We ran PBEsol on r2SCAN geometries on dissolved Ru in tantalum nitride (TaN) [No. 189] (rich limits set by the pure elements or spontaneous vacancies, ignoring other compounds) (remark: the same calculation in r2SCAN missed its lab check; may not be converged with the cell's size; this route is in doubt) and found that its equilibrium activation energy of diffusion by Ta vacancies, from its most stable site (Ta-rich) is 6.57 eV and its equilibrium activation energy of diffusion by Ta vacancies, from its most stable site (N-rich) is 3.88 eV.